{"compound": "BiGaAlAs3", "space_group": "C2221", "method": "HSE06", "calculated band gap [eV]": 0.0}
{"compound": "TaSe2", "space_group": "R-3m", "system": "shear strain of +1.12% between the [1-100] and [11-20] directions", "lab value": "unstrained TaSe2 (phase not stated): band gap 0 eV (a metal, no gap)", "method": "r2SCAN+rVV10", "calculated band gap [eV]": 0.0}
{"compound": "Pd4SnBi", "space_group": "F-43m", "method": "rev-vdW-DF2", "formation energy per atom [eV/atom]": -0.1}
{"compound": "ScInS2", "space_group": "P63/mmc", "method": "r2SCAN", "cell parameter a [Å]": 3.738, "c [Å]": 14.89, "density ρ [g/cc]": 4.127, "mean nearest-neighbour distance [Å]": 2.731}
{"compound": "MgSc3N", "space_group": "Pm-3m", "method": "r2SCAN", "bulk elastic modulus [GPa]": 97}
{"compound": "RbRhS2", "space_group": "R-3m", "method": "r2SCAN", "remark": "doubtful: two programs disagree under PBEsol", "electron effective mass [m_0]": 0.40}
{"compound": "HfNbSnS6", "space_group": "R3", "method": "rVV10", "mean atomic volume [Å3/atom]": 23}
{"compound": "FrKF2", "space_group": "R-3m", "method": "PET-MAD-S 1.6 (machine-learned potential)", "Hill-averaged shear modulus GH [GPa]": 10.75, "aggregate Young's modulus Y (VRH) [GPa]": 28.52, "elastic stiffness coefficient c11 [GPa]": 43.55, "elastic stiffness coefficient c12 [GPa]": 18.85, "elastic stiffness coefficient c13 [GPa]": 21.90, "elastic stiffness coefficient c33 [GPa]": 35.01}
{"compound": "AuCuAsO4", "space_group": "I-4", "method": "PBEsol", "wavenumber of the lowest-lying optical phonon at the Brillouin zone centre (negative if imaginary) [cm^-1]": 75.92}
{"compound": "Ga2Te3", "space_group": "Cc", "lab value": "Ga2Te3 (F-43m): formation enthalpy -0.40006 eV/atom (298 K, calorimetry)", "method": "HSE06", "formation energy per atom [eV/atom]": -0.4}
{"compound": "ordered PbHg0.5Zn1.5O3", "space_group": "P3m1", "method": "PBEsol+D3(BJ)", "formation energy per atom [eV/atom]": -1.0}
{"compound": "BaMnAs", "space_group": "P4/nmm", "method": "LDA", "calculated band gap [eV]": 0.0}
{"compound": "orthorhombic tridymite (SiO2)", "space_group": "C2221", "system": "(001) biaxial strain, ε = -1%", "method": "Tersoff (force field)", "strain energy per atom [meV per atom]": 1.389, "average of the two in-plane principal stresses (tension taken as positive) [GPa]": -1.416}
{"compound": "TiVSi", "space_group": "P4/nmm", "system": "uniaxial strain ∥ [100]: +2%", "method": "HSEsol", "near-Fermi-level density of states (DOS, window half-width ≈ 0.2 eV) [states/eV per atom]": 0.385, "strain energy per atom [meV per atom]": -2.054, "uniaxial stress σ (positive in tension) [GPa]": -1.393}
{"compound": "SrCd5Se6", "space_group": "C2/m", "method": "PET-OMat-S+D3(BJ) (machine-learned potential)", "mean atomic volume [Å3/atom]": 24}
{"compound": "HfTaV", "space_group": "Imma", "method": "PBEsol", "wavenumber of the lowest-lying optical phonon at the Brillouin zone centre (negative if imaginary) [cm^-1]": -88.60}
{"compound": "CaLaLuZn", "space_group": "I4/mmm", "method": "r2SCAN", "mean atomic volume [Å3/atom]": 31}
{"compound": "Bi2Sn2O7", "space_group": "C2/m", "system": "at 12 gigapascals", "method": "r2SCAN+D3(BJ)", "remark": "without LO-TO splitting", "ω_max(Γ) [cm^-1]": 722}
{"compound": "CeHI2", "space_group": "P63/mmc", "method": "HSE12s", "largest single-site spin moment (m_max) [Bohr magnetons]": 0.983}
{"compound": "delafossite CuGaO2", "system": "at 10 gigapascals", "method": "r2SCAN+D3(BJ)-ATM", "wavenumber of the lowest-lying optical phonon at the Brillouin zone centre (negative if imaginary) [cm^-1]": 129.5, "average high-frequency dielectric constant": 5.598, "long-wavelength index of refraction (isotropic average)": 2.366, "ne − no": -0.348}
{"compound": "CaCd2Zn2Te5", "space_group": "Imm2", "method": "r2SCAN+D3(BJ)-ATM+SOC", "remark": "doubtful: it includes the strain energy of another functional's geometry", "formation energy per atom [eV/atom]": -0.7}
{"compound": "AgCd2GaTe4", "space_group": "I-42m", "system": "(001) biaxial strain, ε = +1%", "method": "r2SCAN", "calculated band gap [eV]": 0.9}
{"compound": "YAgAu2", "space_group": "I4/mmm", "method": "PBEsol", "wavenumber of the lowest-lying optical phonon at the Brillouin zone centre (negative if imaginary) [cm^-1]": 71.79}
{"compound": "beta-WB", "space_group": "Cmcm", "system": "uniaxial strain ∥ [010]: +2.4%", "method": "HSE06", "remark": "without LO-TO splitting", "ω_max(Γ) [cm^-1]": 692}
{"compound": "delta1-MoN", "system": "shear strain of +1.5% between the [1-100] and [11-20] directions", "method": "PBEsol", "near-Fermi-level density of states (DOS, window half-width ≈ 0.2 eV) [states/eV per atom]": 0.532, "average Fermi velocity [10⁵ m/s]": 6.412, "strain energy per atom [meV per atom]": 1.615, "stress in shear [GPa]": 3.501}
{"compound": "TlCuTe", "space_group": "P4/nmm", "method": "LDA", "remark": "doubtful: it relaxed to a cell whose proportions differ from the given one's by over 8%; without LO-TO splitting", "ω_max(Γ) [cm^-1]": 178}
{"compound": "Cd2SiGePSbAs2", "space_group": "P1", "method": "MS0", "harmonic mean of the directional hole effective masses [m_0]": 0.121, "mixing energy relative to Cd2Si2PSbAs2 and Cd2Ge2PSbAs2 in the C2 structure [meV per atom]": 0.157}
{"compound": "ordered Cs0.5K0.5MgSb0.25As0.75", "space_group": "I4mm", "method": "PET-OMAD-S (machine-learned potential)", "mean atomic volume [Å3/atom]": 30}
{"compound": "SrCuLaSe3", "space_group": "P21/m", "method": "r2SCAN", "electron effective mass [m_0]": 0.54}
{"compound": "Ba3ZnO", "space_group": "Pm-3m", "method": "AM05", "mean atomic volume [Å3/atom]": 32}
{"compound": "AgIr7", "space_group": "P4/mmm", "method": "HSE12s+SOC", "mean atomic volume [Å3/atom]": 14}
{"compound": "ordered Mg0.5Zn0.5S0.75Te0.25", "space_group": "P3m1", "system": "at 6 gigapascals", "method": "SCAN", "mean atomic volume [Å3/atom]": 21}